DFT results

compound	system	functional	remark	result
elementary step HCOOH* → CHOH* + O* on CO-covered Ru(0001) with 5.9 preadsorbed CO per nm²	1.02 nm² cell	harmonic transition-state theory on RPBE//rev-vdW-DF2	the reactant is unbound in this method, so this means little	log10 of the forward rate constant in s⁻¹ at 200 °C 3.6; log10 of the forward rate constant in s⁻¹ at 300 °C 5.1; log10 of the forward rate constant in s⁻¹ at 400 °C 6.3
Mo(CH2CHCH2)(CO)(ads) → Mo(CH2CHCH2)(ads) + CO(ads) on Mo(110)	-	harmonic transition-state theory on RPBE//rev-vdW-DF2	-	log10 of the forward rate constant in s⁻¹ at 200 °C 3.3; log10 of the forward rate constant in s⁻¹ at 300 °C 5.1; log10 of the forward rate constant in s⁻¹ at 400 °C 6.3; log10 of the backward rate constant in site⁻¹ s⁻¹ at 300 °C and unit coverages 10.0